## Al2InB3N6 [Cm, #8]
MACE-MPA-0 (machine-learned potential) results
bulk modulus: 160 GPa